Simulation summary

* cubic FeGaSn (F-43m, #216): HSEsol (remark: not the ground state; doubtful) calculated E_gap 0.0 eV
* hcp cadmium (P63/mmc, #194): r²SCAN N(E) within ~0.2 eV of EF 0.259 states/eV per atom, direction-averaged Drude plasma frequency 7.857 eV, basal-plane Drude plasma energy ħω_p 7.676 eV, ħω_p,c 8.208 eV, direction-averaged resistivity scaling figure of merit (ρ0λ) 12.65 10⁻¹⁶ Ω m², in-plane ρλ product 12.83 10⁻¹⁶ Ω m²
* SrCa2NSb (P4/mmm): r²SCAN E_f -1.2 eV/atom
* antimonselite (antimony selenide), +2% axial strain in the [001] direction: rVV10 lowest optical-branch frequency at the BZ center (negative for an imaginary mode) 13.69 1/cm
* HfRuI4Br2 (C2/m): PET-MAD-S 1.6+D3(BJ) (machine-learned potential) mean atomic volume 33 Å³ per atom
* InScAl6N8 (P3m1): r²SCAN calculated density 3.917 g/cc, mean NN distance 1.920 Å, a-axis lattice constant 3.199 Å, lattice parameter c 20.74 Å, mean distance d_avg of the 4 nearest atoms from the Sc site 2.045 Å
* tetragonal Au3GaBi2 (I4/mmm, #139): GGA-PBEsol E_f 0.0 eV/atom
* Hf2ZrNb6Mo3 (Cmmm): rev-vdW-DF2 calculated E_gap 0.0 eV